According to r2SCAN+D3(BJ)-ATM+SOC, the neutral sulfur self-interstitial (S_i) in rhombohedral Y8GeSe3S3 (R-3m) (30-atom cell, from the pure elements) (remark: doubtful: it includes the strain energy of another functional's geometry) has an E_form of -4.90 eV. According to PBEsol, the neutral zirconium self-interstitial (Zr_i) in cubic Zr4Bi3 (I-43d) (28-atom cell, Zr-rich) has an E_form of 2.63 eV. At the PBEsol level, a neutral lanthanum antisite on the gold site (LaAu) in cubic LaYAuZn (F-43m) (32-atom cell, from the pure elements) shows an E_form of 2.16 eV. According to r2SCAN, a neutral silicon vacancy (VSi) (site 3 of 7) in triclinic Sn8Si7C (P1) (32-atom cell, from the pure elements) has an E_form of 0.29 eV. According to TM, a neutral bromine vacancy (VBr) (site 2 of 3) in monoclinic ordered La2Br2.5Cl0.5 (C2/m) (30-atom cell, from the pure elements) (remark: doubtful: it includes the strain energy of another functional's geometry) has an E_form of 4.26 eV. According to r2SCAN, a neutral Ga vacancy (site 3 of 3) in Y4Ga3Al (Pmm2) (32-atom cell, from the pure elements) has an E_form of 2.58 eV. At the r2SCAN level, a neutral sulfur vacancy (VS) (site 4 of 6) in monoclinic ordered Hg0.5Zn0.5S (Pm) (24-atom cell, from the pure elements) shows an E_form of 2.19 eV. At the optB88-vdW level, a neutral cobalt vacancy (VCo) (site 1 of 4) in rhombohedral WCo4NiSi9 (R3m) (45-atom cell, from the pure elements) (remark: doubtful: it includes the strain energy of another functional's geometry) shows an E_form of 2.13 eV. At the PBEsol level, a neutral magnesium vacancy (VMg) (next to 3 Se and 1 Te) in trigonal MgCd2SeTe2 (P3m1) (36-atom cell, from the pure elements) shows an E_form of 4.18 eV. At the HSE06 level, a neutral palladium antisite on the strontium site (PdSr) in rhombohedral BaSrMgPd (R3m) (28-atom cell, from the pure elements) (remark: doubtful: it includes the strain energy of another functional's geometry) shows an E_form of 0.26 eV. At the HSE06 level, a neutral hydrogen interstitial defect (H_i) in tetragonal HfPd2Ag (P4/mmm) (32-atom cell, from the pure elements) (remark: doubtful: it includes the strain energy of another functional's geometry) shows an E_form of 0.35 eV. At the r2SCAN level, a neutral silicon vacancy (VSi) (site 6 of 8) in monoclinic Si2CGe (Cm) (48-atom cell, from the pure elements) shows an E_form of 2.92 eV. According to PET-OMat-S (machine-learned potential), a neutral Tl vacancy in Tl2SeBr6 (I4/m) (36-atom cell, from the pure elements) has an E_form of 1.99 eV. According to PET-OMat-S (machine-learned potential), the neutral tellurium self-interstitial (Te_i) in hexagonal CaMo6Te6 (P-6) (26-atom cell, from the pure elements) has an E_form of 1.77 eV. At the SevenNet-l3i5 (machine-learned potential) level, a neutral hydrogen interstitial defect (H_i) in tetragonal Cu9ZnGa2 (P4/mmm) (48-atom cell, from the pure elements) shows an E_form of 0.31 eV. At the r2SCAN+rVV10+SOC level, a neutral platinum antisite on the iridium site (PtIr) in tetragonal ZrIr2Pt (P4/mmm) (32-atom cell, from the pure elements) (remark: doubtful: it includes the strain energy of another functional's geometry) shows an E_form of -0.38 eV. At the HSE06 level, a neutral O interstitial in CaCuAs (P-6m2) (24-atom cell, from the pure elements) (remark: doubtful: it includes the strain energy of another functional's geometry) shows an E_form of -2.23 eV. At the PBEsol level, a neutral tungsten antisite on the tantalum site (WTa) in rhombohedral Ta3W (R-3m) (32-atom cell, W-rich) shows an E_form of -0.22 eV. At the LDA level, a neutral indium antisite on the copper site (InCu) in tetragonal Cu2InO4 (I41/a) (28-atom cell, from the pure elements) (remark: doubtful: it includes the strain energy of another functional's geometry) shows an E_form of -0.95 eV. According to r2SCAN+rVV10, a neutral Ge vacancy (site 5 of 8) in Ge8SSe3Te4 (Pm) (32-atom cell, from the pure elements) has an E_form of 0.49 eV. At the MACE-MPA-0 (machine-learned potential) level, a neutral manganese antisite on the platinum site (MnPt) (next to 2 Mn and 10 Pt) in tetragonal MnPt8 (I4/mmm) (27-atom cell, Pt-rich) shows an E_form of 0.54 eV. According to r2SCAN, a neutral In-on-Al antisite (site 2 of 2) in In5Al3N8 (Pm) (32-atom cell, from the pure elements) has an E_form of 3.36 eV. At the PET-OMat-S (machine-learned potential) level, a neutral molybdenum vacancy (VMo) (site 2 of 2) in rhombohedral TiMo2Si2C5 (R3m) (40-atom cell, from the pure elements) shows an E_form of 2.54 eV. At the PET-MAD-S 1.6 (machine-learned potential) level, a neutral C-on-N antisite (site 3 of 4) in Hf2Zr5C3N4 (Cm) (42-atom cell, from the pure elements) shows an E_form of 1.35 eV.